DFT results

Calculations on an O atom (bonded to 2 In and 1 Zn; 2.82 Å from the defect) at interstitial H (charge -1; as H on metal; nearest metals Zn at 1.8 Å, In at 2.0 Å, Ga at 2.8 Å, Ga at 3.1 Å and In at 3.2 Å) in InGaZnO$_4$ (amorphous) with r2SCAN meta-GGA (remark: not checked against measurements; a learned potential made the glass; usually not the lowest form at this charge; without the cell's charged background, about 0.2 eV higher per unit of positive charge; with the core hole its sign may differ) yield an initial-state O 1s core-level binding energy shift relative to the O average in the defect-free film of -0.39 eV and an initial-state O 1s core-level binding energy shift relative to the same atom in the defect-free structure of 0.25 eV. With r2SCAN-D4//ωB97X-D3(BJ), we obtain for electron-impact ion-pair formation from gas-phase SiF$_2$Br giving SiF$_2$⁺ and Br⁻ (remark: not checked against measurements) a thermochemical threshold at 0 K of 9.43 eV. With BEEF-vdW on rescaled rev-vdW-DF2 geometries, we obtain for F in place of one Co atom 3.0 Å below the Co/Si-terminated CoSi(100) surface (F relaxes off the site) (remark: the same calculation in rev-vdW-DF2 missed its lab check on pure metals) a segregation energy relative to the equivalent site 4.3 Å below the surface (negative if this site is favored) of -0.53 eV. Calculations on a Cl atom (in Cl3MoO; bonded to Mo) of reacted MoOCl4 (split into Cl3MoO (on Al and Ru) and Cl (on Al and Ru)) on bare RuAl(110) (coverage 1.00 per nm²) with PBEsol ΔSCF on r2SCAN+rVV10 geometries (remark: its lab check passed, but had no case like this; other products may be lower) yield an E$_B$(Cl 2p3/2) (E$_F$ = 0, calibrated to one experimental line) of 198.08 eV.